{"formula": "GaSb", "case": "(Ga(Sb) + Ga(Sb)) complex, energetically preferred configuration in each charge state", "xc": "r2SCAN", "remark": "the pair may not be bound; not checked against measurements", "relaxation volume (charge -3, Fermi level at the valence band top) [Å³]": -16.9, "relaxation volume (charge -3, Fermi level at the conduction band bottom) [Å³]": -84.7, "slope of the formation energy with tensile biaxial strain in the (001) plane (charge -3, Fermi level at the valence band top, minimum over orientations) [meV/%]": 49, "slope of the formation energy with tensile biaxial strain in the (001) plane (charge -3, Fermi level at the valence band top, maximum over orientations) [meV/%]": 97, "slope of the formation energy with tensile strain under uniaxial stress along [110] (charge -3, Fermi level at the valence band top, minimum over orientations) [meV/%]": 13, "slope of the formation energy with tensile strain under uniaxial stress along [110] (charge -3, Fermi level at the valence band top, maximum over orientations) [meV/%]": 81}
{"formula": "amorphous InZnO_x (In/Zn = 2/1)", "case": "O atom (bonded to 3 In and 1 Zn at 2.07 to 2.18 Å), undefected host, quenched structure no. 3", "xc": "r2SCAN", "remark": "such values missed their lab check; a learned potential made the glass", "quadrupole coupling C_Q of ¹⁷O [MHz]": 2.83, "field-gradient asymmetry η": 0.87}
{"formula": "a-In–Ga–Zn–O with cation ratio In:Ga:Zn = 2:1:3", "case": "Ga atom (bonded to 4 O; 3.98 Å from the defect) at interstitial H (charge -1; as H on metal; nearest metals In at 1.9 Å, In at 2.0 Å, In at 3.0 Å, Zn at 3.5 Å and Zn at 3.6 Å)", "xc": "r2SCAN", "remark": "not checked against measurements; a learned potential made the glass; usually not the lowest form at this charge; includes a lasting rearrangement of the glass; without the cell's charged background, about 0.2 eV higher per unit of positive charge; with the core hole its sign may differ", "initial-state Ga 1s binding-energy shift (relative to its element's mean in the defect-free film) [eV]": 0.04, "initial-state Ga 1s binding-energy shift (relative to the same atom without the defect) [eV]": 0.03}
{"formula": "amorphous InGaZnO4 (cooled at 3 K/ps)", "case": "In atom (bonded to 6 O; 3.75 Å from the defect) at an O vacancy with one H 2.2 Å away (charge -1; as H on metal; the missing O was bonded to 2 Ga and 1 Zn; the metals nearest to the vacant site are Ga at 1.6 Å, Ga at 1.6 Å, Zn at 2.1 Å, Ga at 3.2 Å and Zn at 3.4 Å)", "xc": "HSE06 on r2SCAN geometries", "remark": "such values missed their lab check, which had only other elements; a learned potential made the glass; metals trap two of the electrons, and in HSE06 such forms are almost never as stable as charge +1", "quadrupole coupling C_Q of ¹¹⁵In [MHz]": 235}
{"formula": "a-HfO2 with F coverage of 6.7 nm⁻²", "case": "surface Hf atom (bonded to 3 O and 3 F, and to F of the adsorbate; 2.7 Å below the adsorbate-free surface's top heavy atom) beside intact adsorbed XeF2, surface coverage 0.84 nm⁻²", "xc": "r2SCAN ΔSCF on r2SCAN+rVV10 geometries", "remark": "its lab check passed, but had no case like this; one small patch, and a learned potential made the glass; the surface is metastable, as it has a lower form; at best metastable, as a reacted form is lower; less sure for a transition metal in a compound", "core-level Hf 4f7/2 binding-energy shift (relative to the substrate's own line) [eV]": 0.84, "initial-state part of the Hf 4f7/2 shift (relative to the substrate's own line) [eV]": 0.64, "final-state (screening) part of the Hf 4f7/2 shift (relative to the substrate's own line) [eV]": 0.20}
{"formula": "TiAl", "sg": "P4/mmm", "case": "free-standing 1.28 nm diameter [100] nanowire, indices of the four-atom cell, 32 atoms per repeat, as Al16Ti16", "xc": "RPBE on rescaled r2SCAN geometries", "density of states at the Fermi level [states/(eV atom)]": 0.819}
{"formula": "surface reaction Si(CH3)3(OC(CH3)(CHC(CH3)(O)))(ads) → acac(ads) + Si(CH3)3(ads) on Co(0001)", "case": "acac: acetylacetonate", "xc": "r2SCAN+rVV10//rev-vdW-DF2", "remark": "not checked against measurements", "reaction energy (each species adsorbed separately) [eV]": -0.07}
{"formula": "aqueous conversion of [Zn(C2H2N3)(C2H3N3)(H2O)4]⁺ (octahedral, singlet, ligand bound by 2 ring N, protonated at ring N) to [Zn(C2H2N3)(C2H3N3)(H2O)3]⁺ (trigonal bipyramidal, singlet, ligand bound by 2 ring N, protonated at ring N)", "case": "balanced by liquid water; ligand, in any protonation state: 1,2,4-triazole", "xc": "PBE0-D3(BJ)/SMD//B3LYP-D4 with no outer waters", "remark": "not checked against measurements", "standard Gibbs energy change at 25 °C [kJ/mol]": -7.6}
{"formula": "amorphous In2O3", "case": "O atom (bonded to 3 In; 3.65 Å from the defect) at an O vacancy (charge +2; the missing O was bonded to 3 In; nearest metals In at 2.0 Å, In at 2.1 Å, In at 2.2 Å, In at 3.4 Å and In at 3.6 Å)", "xc": "LAK on r2SCAN geometries", "remark": "such values missed their lab check; a learned potential made the glass", "quadrupole coupling C_Q of ¹⁷O [MHz]": 3.82}
{"formula": "cubic O3Y2", "case": "Ni(Y) defect, charge -1, spin 1, on the Y site with 6 O at a mean 2.28 Å, about S6 symmetry, nucleus: Y with 6 O at 2.22 to 2.36 Å, 3.97 Å from the atom with the most spin, mean of 6 alike", "xc": "r2SCAN on HSE06 geometries", "remark": "hardly checked against measurements for such a metal; the isotropic part lacks core polarization", "isotropic ⁸⁹Y hyperfine coupling a [MHz]": -0.49, "axial ⁸⁹Y hyperfine coupling b (A∥ = a + 2b) [MHz]": -0.11}
{"formula": "gas-phase reaction Zr(NH2)2F2 + NH3 → Zr(NH2)3F + HF", "xc": "PW6B95-D3(BJ)//ωB97X-D3(BJ)", "remark": "the same calculation in ωB97M-V missed its lab check on transition metals' reaction enthalpies", "reaction enthalpy at 298 K [kJ/mol]": 116.8}
{"formula": "Si(100)-(2×1), with one F on each dimer atom", "case": "etch step CF3(g) → CF3 (on the site's neighbour Si), with none of the surface's bonds parted (the first reaction of CF3• near the Si-Si back bond of (*Si)2(*SiF)SiF), 1.18 nm² cell", "xc": "HSE06-D3(BJ)//r2SCAN+rVV10", "remark": "not checked against measurements", "adsorption energy before reaction (negative if bound) [eV]": -0.17, "reaction energy (from the separated reactants to the product) [eV]": 0.04}
{"formula": "Sb migration in bulk fcc Ir", "xc": "r2SCAN", "remark": "this method missed its lab check", "activation energy including any defect formation [eV]": 3.76}
{"formula": "Langmuir–Hinshelwood step Al(CH3)3F* + PtF5* → Al(CH3)2F* + Pt(CH3)F5* on Pt(111)", "xc": "RPBE//rev-vdW-DF2", "remark": "this method puts whole depositions too far uphill; a bond is so stretched that an adsorbate may be little more than its pieces", "reaction energy (each species adsorbed separately) [eV]": -1.19}
{"formula": "hafnon (HfO4Si)", "case": "Sb(Hf) defect, N↑ − N↓ equivalent to 1 μB at q = 0 and 0 μB at q = -1", "xc": "DD-r2SCAN", "remark": "one charge is never the lowest (negative U); such values missed their lab check", "vertical emission energy if radiative (electron capture at charge 0) [eV]": 3.33, "vertical photoionization energy (electron release from charge -1) [eV]": 5.86, "vertical emission energy if radiative (hole capture at charge -1) [eV]": 2.72, "vertical photoionization energy (hole release from charge 0) [eV]": 5.25}
{"formula": "reaction Ru(PhEt)* → Ru(cyclo[C(CH2CH2)CHCHCHCHCH])* + H* on Ru(10-15) precovered with 13.3 O per nm²", "case": "1.35 nm² cell, PhEt: ethylbenzene", "xc": "optB88-vdW//rev-vdW-DF2", "remark": "the same calculation in rev-vdW-DF2 missed its lab check on clean surfaces' barriers; the surface itself rearranges; the search may have missed a lower arrangement of the layer", "activation barrier from the adsorbed reactant [eV]": 2.25}
{"formula": "Si interstitial near the SiO2/Si3N4 interface", "case": "6.6 Å into amorphous Si3N4 from interface 2, bonded to 4 N at charge +4 and to 1 H + 2 N + 1 Si at charge -2", "xc": "HSE06", "remark": "one site in one model; a metastable level; its rebonding leaves an atom further out short of a bond; the defect moves or rebonds away from this site; not converged with the cell's size; this method missed its lab check", "transition level above valence band of amorphous SiO2 (+1/0) [eV]": 4.05, "transition level below conduction band of amorphous SiO2 (+1/0) [eV]": 3.42}
{"formula": "Re_1 on clean GaAs(110)", "case": "before reaction with the surface", "xc": "PBEsol", "remark": "the same calculation in r2SCAN+rVV10 missed its lab check", "binding energy against the free atom (positive if bound) [eV]": 4.65}
{"formula": "AlN", "case": "(V(Al) + Sc(Al)) complex, energetically preferred configuration in each charge state", "xc": "r2SCAN", "remark": "not checked against measurements", "relaxation volume (charge -1, Fermi level at the valence band top) [Å³]": 9.5, "relaxation volume (charge -1, Fermi level at the conduction band bottom) [Å³]": 2.7, "slope of the formation energy with tensile biaxial strain in the (001) plane (charge -1, Fermi level at the valence band top) [meV/%]": -424, "slope of the formation energy with tensile strain under uniaxial stress along [100] (charge -1, Fermi level at the valence band top, minimum over orientations) [meV/%]": -155, "slope of the formation energy with tensile strain under uniaxial stress along [100] (charge -1, Fermi level at the valence band top, maximum over orientations) [meV/%]": -143}
{"formula": "MgZn7Se8", "sg": "F-43m", "case": "Ni on Zn's site, an ordered alloy, on the 24g site with 4 Se neighbours at a mean 2.46 Å", "xc": "DD-RSH-CAM", "distance from the Ni atom to its nearest neighbour, Se (charge 0) [Å]": 2.46, "displacement of the Ni atom from the lattice site (charge 0) [Å]": 0.08}
{"formula": "bare TiO2 rutile (110) surface", "case": "Cl atom (in Cl3Si; bonded to Si; Cl-Si 2.01 Å; one of 2 alike) of the adsorbed product of the step Si2Cl6 → SiCl3* + SiCl3* (SiCl3 = trichlorosilyl), surface coverage 0.87 nm⁻²", "xc": "r2SCAN+rVV10", "remark": "the product may have lower forms", "height above the adsorbate-free surface's top heavy atom [Å]": 2.7}
{"formula": "Au", "sg": "Fm-3m", "case": "La substituting for Au at the (111) coherent twin boundary", "xc": "r2SCAN (VASP)", "remark": "not checked against measurements", "segregation energy (on the site nearest the fault plane, negative if bound) [eV]": -0.079}
{"formula": "amorphous GaZnO_x (Ga/Zn = 1/1)", "case": "Zn atom (bonded to 3 O; to 4 O without the defect; 2.44 Å from the defect) at an O vacancy (charge +2; the missing O was bonded to 4 Zn; nearest metals Zn at 1.8 Å, Zn at 2.1 Å, Zn at 2.4 Å, Zn at 2.5 Å and Ga at 3.0 Å)", "xc": "r2SCAN", "remark": "not checked against measurements; a learned potential made the glass; without the cell's charged background, about 0.2 eV higher per unit of positive charge; with the core hole its sign may differ", "initial-state Zn 1s binding-energy shift (relative to its element's mean in the defect-free film) [eV]": 0.43, "initial-state Zn 1s binding-energy shift (relative to the same atom without the defect) [eV]": 0.26}
{"formula": "Sr+Ge co-substituted AlN in the zinc blende structure (cation site fractions: Sr 8.33%, Ge 8.33%)", "case": "fully relaxed, single Al40Sr4Ge4N48 SQS", "xc": "r2SCAN+rVV10", "remark": "not checked against measurements", "lattice constant a [Å]": 4.463}
{"formula": "Ge(110), with one H on each top Ge atom, after adsorbing 26.5 O per nm²", "case": "reaction 1/2 O2(g) → O(surface), 1.36 nm² cell", "xc": "HSE06//r2SCAN+rVV10", "remark": "r2SCAN+rVV10 missed its lab check on metals; a rebuilt layer, which a real surface needn't reach", "mean reaction energy (from zero up to this coverage) [eV]": -2.47, "mean reaction energy (from 17.7 per nm² up to this coverage) [eV]": -2.28}
{"formula": "O2Si", "sg": "P4_2/mnm", "case": "tetragonal rutile crystal structure", "xc": "r2SCAN", "Bader charge of Si (on the site beside 6 O) [e]": 3.28, "Bader charge of O (on the site beside 3 Si) [e]": -1.64}
{"formula": "rutile O2Sn", "sg": "P4_2/mnm", "case": "V(Sn) defect, M_tot = 0 μ_B at q = 0, M_tot = 1 μ_B at q = -1, metastable state at q = 0", "xc": "HISS", "remark": "the same atoms are lower as another defect; a lower electronic state was found; one vibration describes it poorly; from an extrapolated curve; such values missed their lab check", "Huang Rhys factor (charge -1, from the geometry of charge 0)": 130}
{"formula": "a-In–Ga–Zn–O with cation ratio In:Ga:Zn = 5:1:6", "case": "In atom (bonded to 6 O at 2.07 to 2.32 Å), undefected host, quenched structure no. 5", "xc": "HSE06 on r2SCAN geometries", "remark": "such values missed their lab check, which had only other elements; a learned potential made the glass", "quadrupole coupling C_Q of ¹¹⁵In [MHz]": 198}
{"formula": "Si0.5Ge0.5(100) passivated with OH on the Si end and H on the Ge end of every dimer, switching sides from one dimer to the next in the row", "case": "C atom (in C5H2F6O2; bonded to O and 2 C) of reacted hexafluoroacetylacetone (enol) (inserted into a surface Ge-Si bond), surface coverage 0.82 nm⁻²", "xc": "r2SCAN on r2SCAN+rVV10 geometries", "remark": "one random arrangement of the alloy; other products may be lower", "Bader charge of C (ground state) [e]": 0.46}
{"formula": "a-GeS2", "case": "reaction S-S + HBr → S-Br + H-S of one molecule with one S-S bond, at one 2.06 Å bond picked for a low product, with the attacked S bonded to 1 S and 1 Ge, and the leaving S to 1 S and 1 Ge at an angle of 114° to the bond", "xc": "PBE0-D3(BJ) on r2SCAN+rVV10 geometries", "remark": "barely checked against measurements; a learned potential made the glass; probably about 0.2 eV too low, to judge by coupled cluster on molecules", "transition-state energy (relative to the free gas and the empty glass) [eV]": 1.34, "activation barrier (from the molecule's lowest state beside the bond) [eV]": 1.87}
{"formula": "one N atom on free-standing graphene with a divacancy whose 4 rim atoms each carry one H", "case": "at the penetration transition state", "xc": "rev-vdW-DF2 on r2SCAN+rVV10 geometries", "net spin moment [μB]": 1}
{"formula": "TiSi", "sg": "Pnma", "case": "Os migration by the interstitial mechanism, axes b < c < a", "xc": "r2SCAN", "Bader charge of Os (in the lowest state) [e]": -1.97, "magnetic moment of Os (in the lowest state) [μB]": 0, "relaxation volume (in the lowest state) [Å³]": 25.2, "shortest Os-Si distance (in the lowest state) [Å]": 2.32, "shortest Os-Ti distance (in the lowest state) [Å]": 2.38}